DFT results

At the r2SCAN+U level, monoclinic FeLi4SiO6 (space group C2) shows a Si–O nearest-neighbor distance of 1.79 angstrom, a Fe–O nearest-neighbor distance of 1.87 angstrom and a Li–O nearest-neighbor distance of 1.98 angstrom.
According to r2SCAN+rVV10, monoclinic Y4GeSb2Te (space group P2/m) has a ΔHf of -1.38 eV atom⁻¹.
At the r2SCAN level, ScHf4Zn5 (space group P4/mmm) shows a computed energy gap including spin-orbit interaction of 0.00 eV.
At the r2SCAN level, cubic Fe4NbSc (space group F-43m) shows a slope of ln(magnetic moment) vs. ln(volume) of 1.21 and a B of 136 GPa.
At the r2SCAN+rVV10 level, tetragonal Rh2Ba2GeSi (space group P4mm) shows a C11 of 107 GPa, a C12 of 36.3 GPa, a C13 of 14.7 GPa, a C33 of 29.8 GPa, a C44 of 9.2 GPa and a C66 of 59.4 GPa.
At the r2SCAN+rVV10 level, trigonal IrNaRbCl6 (space group P312) shows an average volume of rubidium atoms by Bader partitioning of 28.5 Å³, an average volume of sodium atoms by Bader partitioning of 9.1 Å³, an average volume of iridium atoms by Bader partitioning of 14.0 Å³ and an average volume of chlorine atoms by Bader partitioning of 32.7 Å³.
According to r2SCAN, NbCoGa2 (space group P4/mmm) has a Co–Ga nearest-neighbor distance of 2.47 angstrom and a Nb–Ga nearest-neighbor distance of 2.83 angstrom.
At the r2SCAN level, tetragonal MoNb5Ta4 (space group P4/mmm) shows a R(450 nm) of 53 %, a R(550 nm) of 51 %, a R(633 nm) of 52 % and a R(650 nm) of 53 %.
According to r2SCAN+rVV10, triclinic GaInZnTe2Se2 (space group P1) has a gallium 4s band centre (filled states only, valence band top at zero) of -6.99 eV, a per-atom electron population of the occupied Ga(4p) states of 1.8, a per-atom electron population of the occupied Te(5s) states of 1.7, a tellurium 5s band centre (filled states only, valence band top at zero) of -10.67 eV, a per-atom electron population of the occupied Te(5p) states of 4.4 and a tellurium 5p band centre (filled states only, valence band top at zero) of -2.09 eV.
At the r2SCAN+rVV10 level, monoclinic Sn2SbSe6 (space group C2/m) shows a per-atom electron population of the occupied Sn(5s) states of 1.3, a centroid of the occupied Sn 5s PDOS (EF = 0) of -7.99 eV, a per-atom electron population of the occupied Sn(5p) states of 2.1, a per-atom electron population of the occupied Sb(5s) states of 1.7, a centroid of the occupied Sb 5s PDOS (EF = 0) of -9.28 eV and a per-atom electron population of the occupied Sb(5p) states of 2.5.
According to r2SCAN+rVV10, Ba2Cu2Te2S (space group C2/m) has a ratio of bulk modulus to shear modulus of 2.04, a speed of sound (longitudinal) of 3.58 km/s, a transverse speed of sound of 1.95 km/s, an average acoustic velocity of 2.17 km/s, a Debye characteristic temperature of 215 K and a minimum lattice contribution to the thermal conductivity of 0.46 W/(m·K).
At the r2SCAN level, tetragonal Sn4Ir (space group I41/acd) shows a density of states at the Fermi level with spin-orbit coupling of 0.34 per eV per atom.